| Crystal | Symmetry | System | Functional | Remark | Formation energy from the elements [eV atom⁻¹] |
|---|---|---|---|---|---|
| MgZnC3 | P2/c | 2 + 2 superlattice | revTPSS | doubtful: it includes the strain energy of another functional's geometry | 0.34 |
| tetragonal hafnium arsenide Hf2As | I4/mmm | - | GGA-PBEsol | - | -0.76 |
| tetragonal ordered PdAl0.5Ga0.5 | P4/mmm | superlattice period 1 + 1 | HSE | - | -0.90 |
| cubic Li-Mg-Y-Ag compound LiMgYAg | F-43m | superlattice period 1 + 1 | r²SCAN | - | -0.05 |
| orthorhombic Hf-Sc-Nb compound HfScNb2 | Cmm2 | - | optB86b-vdW | doubtful: it includes the strain energy of another functional's geometry | 0.12 |
| Ga2VPO8 | P-4 | 1 + 1 superlattice | HSE | - | -2.28 |
| trigonal vanadium aluminum indium carbide V4AlInC2 | P-3m1 | superlattice period 2 + 2 | PET-MAD-S 1.6 (machine-learned potential) | - | -0.52 |
| orthorhombic Nb-Pd-In compound Nb4PdIn | Cmmm | - | GGA-PBEsol | - | -0.20 |